Computed values

Crystal & Space group & Case & Theory & Remark & Result & experiment \\
\hline
Li2 Nb2 S1 Se3 & No. 156 & +3% uniaxial strain along [11-20], other dimensions held & HSE06 & - & frequency of the lowest Γ-point optical mode (negative values denote imaginary frequencies) 44.39 cm⁻¹ & - \\
NiCuN & P4/nmm & at 12 GPa & HSE06 & doubtful: it relaxed to a cell whose proportions differ from the given one's by over 8% & frequency of the lowest Γ-point optical mode (negative values denote imaginary frequencies) 33.95 cm⁻¹ & - \\
KNa2ZnH5 & Immm & - & PBEsol & - & frequency of the lowest Γ-point optical mode (negative values denote imaginary frequencies) 86.93 cm⁻¹; mean high-frequency relative permittivity 4.479; orientationally averaged refractive index in the long-wavelength limit 2.116 & - \\
Ba2AgCu & R3m & -3% biaxial strain in the (11-20) plane & HSE06 & - & frequency of the lowest Γ-point optical mode (negative values denote imaginary frequencies) 45.75 cm⁻¹ & - \\
In7 P6 Sb1 & No. 160 & +1.5% shear strain between [1-100] and [11-20] & PET-OMAD-S (machine-learned potential) & - & frequency of the lowest Γ-point optical mode (negative values denote imaginary frequencies) 20.20 cm⁻¹ & - \\
Fe1 Ga1 In1 Mn1 & No. 47 & -2% biaxial strain in the (010) plane & r²SCAN & - & frequency of the lowest Γ-point optical mode (negative values denote imaginary frequencies) 110.2 cm⁻¹ & - \\
BaSrZnWO6 & F-43m & - & LDA+U & - & frequency of the lowest Γ-point optical mode (negative values denote imaginary frequencies) -102.0 cm⁻¹ & - \\
Ni1 Ta1 & No. 129 & +1.5% biaxial strain in the (001) plane, other dimensions held & PBEsol & - & frequency of the lowest Γ-point optical mode (negative values denote imaginary frequencies) 135.2 cm⁻¹ & - \\
orthorhombic zinc germanium dinitride & No. 33 & +2.25% biaxial strain in the (001) plane & r²SCAN & - & frequency of the lowest Γ-point optical mode (negative values denote imaginary frequencies) 129.2 cm⁻¹; mean high-frequency relative permittivity 5.647; orientationally averaged refractive index in the long-wavelength limit 2.376 & ZnGeN2 (Pna21): refractive index = 2.46 (film, at 632.8 nm, along c, ellipsometry) \\
TiF3 & Pm-3m & - & optB88-vdW & - & frequency of the lowest Γ-point optical mode (negative values denote imaginary frequencies) 178.0 cm⁻¹ & - \\
Cl4 Hg1 Pb1 Tl2 & No. 12 & -3% biaxial strain in the (100) plane & PBEsol & - & frequency of the lowest Γ-point optical mode (negative values denote imaginary frequencies) 20.24 cm⁻¹; mean high-frequency relative permittivity 5.500; orientationally averaged refractive index in the long-wavelength limit 2.345 & - \\
Al1 W2 & No. 140 & - & PET-MAD-S 1.6 (machine-learned potential) & - & frequency of the lowest Γ-point optical mode (negative values denote imaginary frequencies) 101.2 cm⁻¹ & - \\
Gd3 K1 Na2 S6 & No. 12 & - & PBEsol & - & frequency of the lowest Γ-point optical mode (negative values denote imaginary frequencies) 75.32 cm⁻¹ & - \\
Cd3 Hg1 S2 Se2 & No. 160 & - & SevenNet-0 (machine-learned potential) & - & frequency of the lowest Γ-point optical mode (negative values denote imaginary frequencies) 25.70 cm⁻¹ & - \\
Al2 As1 In2 Sb3 & No. 160 & - & PBEsol & - & frequency of the lowest Γ-point optical mode (negative values denote imaginary frequencies) 30.48 cm⁻¹; directionally averaged lattice thermal conductivity κ$_{L}$ at 300 K 11.62 W m-1 K-1; in-plane (⊥ c) lattice thermal conductivity at 300 K 13.43 W m-1 K-1; c-axis lattice thermal conductivity at 300 K 8.012 W m-1 K-1; mean phonon thermal conductivity κ$_{ph}$ at 300 K, excluding phonon-isotope scattering 11.70 W m-1 K-1 & - \\
Br4 Ge1 K2 & No. 12 & on the lattice of K2SnBr4 & rev-vdW-DF2 & doubtful: it relaxed to a cell whose proportions differ from the given one's by over 8% & frequency of the lowest Γ-point optical mode (negative values denote imaginary frequencies) -63.59 cm⁻¹ & - \\
K1 Se2 Y1 & No. 164 & - & PBEsol & - & frequency of the lowest Γ-point optical mode (negative values denote imaginary frequencies) 81.79 cm⁻¹; mean high-frequency relative permittivity 5.591; orientationally averaged refractive index in the long-wavelength limit 2.365; extraordinary minus ordinary refractive index -0.351 & - \\
Zr2FeHg & P4/mmm & - & PET-OMat-S (machine-learned potential) & - & frequency of the lowest Γ-point optical mode (negative values denote imaginary frequencies) 79.02 cm⁻¹ & - \\
Be1 Pb3 S1 Te3 & No. 160 & - & PET-OMat-S (machine-learned potential) & - & frequency of the lowest Γ-point optical mode (negative values denote imaginary frequencies) 13.87 cm⁻¹ & - \\
Cd1 Mg1 O2 & No. 166 & - & r2SCAN+D4 & - & frequency of the lowest Γ-point optical mode (negative values denote imaginary frequencies) 163.5 cm⁻¹; mean high-frequency relative permittivity 4.166; orientationally averaged refractive index in the long-wavelength limit 2.041; extraordinary minus ordinary refractive index 0.035 & - \\
Ag2 Ba1 S2 Se2 Sn1 & No. 5 & - & r²SCAN & - & frequency of the lowest Γ-point optical mode (negative values denote imaginary frequencies) 39.88 cm⁻¹ & - \\
Pd2 Pt1 & No. 63 & - & r²SCAN & - & frequency of the lowest Γ-point optical mode (negative values denote imaginary frequencies) 104.8 cm⁻¹ & - \\
Ge1 Ni1 Pd1 & No. 129 & -0.75% biaxial strain in the (110) plane & PET-OMAD-S (machine-learned potential) & - & frequency of the lowest Γ-point optical mode (negative values denote imaginary frequencies) 86.89 cm⁻¹ & - \\
S2 Se2 Sn1 Zr1 & No. 8 & - & r2SCAN+D3(BJ) & - & frequency of the lowest Γ-point optical mode (negative values denote imaginary frequencies) 39.35 cm⁻¹ & - \\